Simulation summary

Crystal, System, Theory, Remark, Soft-mode dielectric strength normalised to the sum over all polar phonons (E ∥ a), Soft-mode fraction of the ionic dielectric constant along b
RP-phase Ba4Hf3O10, "I4/mmm space group, no applied stress, a ≤ b in the frame of the ideal RP cell", r2SCAN+rVV10, this method missed its lab check, 0.33, 0.33
perovskite-type KNbO3, "epitaxial (001) film, 0% in-plane biaxial strain, R3m symmetry, axes a_pc ≤ b_pc", r2SCAN+rVV10, "this method missed its lab check; the cell is polar, so this may be a frozen ferroelectric's response; r2SCAN+rVV10 missed a lab check of how strain shifts anatase's soft mode", 0.72, 0.72